When Cs₂TiCl₂Br₄ (No. 139) is calculated with SevenNet-0 (machine-learned potential), the lowest zone-centre optic mode frequency (negative when imaginary) is 14.90 cm-1. When V₂PdAg (No. 123) is calculated with HSEsol, the lowest zone-centre optic mode frequency (negative when imaginary) is 83.58 cm-1. When FeCo₂Pt₄Ni (No. 10) is calculated with EAM (force field), the lowest zone-centre optic mode frequency (negative when imaginary) is 46.62 cm-1. We ran PET-MAD-S 1.6 (machine-learned potential) on Na₂HfF₆ (sodium hexafluorohafnate(IV)) (No. 162) and found that its lowest zone-centre optic mode frequency (negative when imaginary) is 72.21 cm-1. When CaCuOSe (No. 129) is calculated with SevenNet-0 (machine-learned potential), the lowest zone-centre optic mode frequency (negative when imaginary) is -90.28 cm-1. When NbW₄V₅ (No. 123) is calculated with DFT-PBEsol, the lowest zone-centre optic mode frequency (negative when imaginary) is 37.32 cm-1. When TaNbPt (No. 129) is calculated with DFT-PBEsol, the lowest zone-centre optic mode frequency (negative when imaginary) is 77.63 cm-1, the reflectance R at λ = 589 nm is 54.24 %, the index of refraction at 589 nm is 3.645, the extinction coefficient at 589 nm is 3.208, the index of refraction at 193 nm is 1.262 and the extinction coefficient at 193 nm is 2.794. We ran PET-MAD-S 1.6 (machine-learned potential) on AgTePSe (No. 160) and found that its lowest zone-centre optic mode frequency (negative when imaginary) is -117.4 cm-1. We ran MACE-MPA-0 (machine-learned potential) on YCd₂ (No. 63) and found that its lowest zone-centre optic mode frequency (negative when imaginary) is 41.32 cm-1. When Mn₂ReAl₅ (No. 38) is calculated with SevenNet-l3i5 (machine-learned potential), the lowest zone-centre optic mode frequency (negative when imaginary) is 58.83 cm-1. We ran MACE-MPA-0 (machine-learned potential) on K₃RhO₄ (No. 139) and found that its lowest zone-centre optic mode frequency (negative when imaginary) is -32.47 cm-1. When hexagonal palladium monotelluride (under +0.75% shear between [11̄00] and [0001]) is calculated with optB88-vdW, the lowest zone-centre optic mode frequency (negative when imaginary) is 70.13 cm-1. We ran BEEF-vdW on ZrGeSi4N8 (I-4) and found that its lowest zone-centre optic mode frequency (negative when imaginary) is 74.49 cm-1. We ran rev-vdW-DF2 on HfRuBr₆ (No. 162) and found that its lowest zone-centre optic mode frequency (negative when imaginary) is -32.99 cm-1. When CaIn₂PbCl₆ (No. 146) is calculated with PET-OMAD-S (machine-learned potential), the lowest zone-centre optic mode frequency (negative when imaginary) is 43.74 cm-1. When Pt₄CoRuCu₈ (No. 10) is calculated with MACE-MPA-0 (machine-learned potential), the lowest zone-centre optic mode frequency (negative when imaginary) is 37.02 cm-1. We ran DFT-PBEsol on HgHfN2 (P3m1) and found that its lowest zone-centre optic mode frequency (negative when imaginary) is -59.45 cm-1. When Sc₆Zn₅Si (No. 65) is calculated with PET-MAD-S 1.6 (machine-learned potential), the lowest zone-centre optic mode frequency (negative when imaginary) is 63.99 cm-1. When CaNi₂AlGa (No. 119) is calculated with MACE-MPA-0 (machine-learned potential), the lowest zone-centre optic mode frequency (negative when imaginary) is 123.1 cm-1. When TiAgAl (No. 194) is calculated with DFT-r2SCAN, the lowest zone-centre optic mode frequency (negative when imaginary) is 82.82 cm-1. When Zn4S3Te (Pm) is calculated with DFT-r2SCAN, the lowest zone-centre optic mode frequency (negative when imaginary) is 51.04 cm-1, the average ε∞ is 6.044 and the orientationally averaged refractive index in the long-wavelength limit is 2.458. We ran PET-OMat-S (machine-learned potential) on MoV₂N (No. 129) and found that its lowest zone-centre optic mode frequency (negative when imaginary) is 86.29 cm-1. We ran PET-OMat-S (machine-learned potential) on Hg₃MgSe₂Te₂ (No. 160) and found that its lowest zone-centre optic mode frequency (negative when imaginary) is 17.01 cm-1. We ran r2SCAN+D3(BJ) on C₁₄H₁₂N₂S₄ (No. 2) (under 8 GPa) and found that its lowest zone-centre optic mode frequency (negative when imaginary) is 82.36 cm-1.